First-principles data

compound; space group; system; functional; result
SbBO4; I41/amd; -; r²SCAN; "density 6.06 g/cm³; energy above competing phases 91 meV/atom; cohesive energy 5.14 eV/atom"
Ca3SnH; Pm-3m; -; r²SCAN; net magnetic moment 0.00 μB per atom
BrF3; Cmc21, No. 36; -; the Bethe-Salpeter equation (on r2SCAN's bands); "total oscillator strength of the first bright exciton 0.20 per nm³; height of the lowest singlet exciton above the lowest triplet 920.0 meV; binding energy of the lowest singlet exciton by the Bethe-Salpeter equation 2.563 eV; height of the first bright exciton above the lowest singlet 1880 meV"
Y2PdSi3; P6/mmm, No. 191; -; r²SCAN; volume 19.4 Å³ per atom
Sc2Cd6SnC; R3m, No. 160; -; r²SCAN; formation energy -0.23 eV per atom
SrSnSe2; P21/m, No. 11; -; r2SCAN+rVV10; formation energy -1.39 eV per atom
YZn2PN4; I-42m, No. 121; temperature: 300; Boltzmann equation in PET-MAD, on a structure that the potential relaxed and DFT didn't; "share of the lattice thermal conductivity that is tunnelling between modes at 300 K by the Boltzmann equation in a learned potential 3 %; share of the heat-carrying phonons' scattering that is by four-phonon collisions at 300 K by the Boltzmann equation in a learned potential 8 %; free path beyond which half of the heat is carried at 300 K by the Boltzmann equation in a learned potential 39.0 nm"
NaHfSeS; R-3m, No. 166; -; r2SCAN+rVV10, from the optical spectrum; plasma energy of the free electrons 4.09 eV